Formula; Symmetry; Functional; Calculated bandgap [eV]; expt.
Zn3P2S8; #164; HSE06; 3.0; Zn3P2S8 (cubic): band gap = 3.3 eV
BiCuSnSe3; #11; HSE06; 1.1; -
La2Pd7Al12; #174; r²SCAN; 0.0; -
Mn(BH4)2; I41/acd; HSE06; 5.3; -
EuNi2PH; Cmcm; r²SCAN; 0.0; -
Pd3Cu2Ag3; #71; r²SCAN; 0.0; -
BaLa2RuO7; #14; HSE06; 1.3; -
CsBCl4; #137; HSE06; 6.8; -